compound & symmetry & system & functional & remark & result \\
\hline
(001)-oriented HfIn6Ti5 surface & Immm & d_slab = 12.6 Å & PBEsol & - & surface energy γ 1.40 J/m2 \\
(11-20)-oriented Au4LaMg2Zn surface & R-3m & d_slab = 4.5 Å & PBEsol & - & surface energy γ 0.96 J/m2 \\
(110)-oriented Al3RhRu2 surface & P4/mmm & d_slab = 4.2 Å & HISS+SOC & doubtful: it includes the strain energy of another functional's geometry & surface energy γ 2.66 J/m2 \\
Fe2MnNi2Pt & Pm & - & HSE06 & - & density of states N(E) averaged over approximately EF ± 0.4 eV 0.320 states/eV per atom; spin polarisation near the Fermi level -34.04 %; maximum site-projected spin moment 3.951 Bohr magnetons \\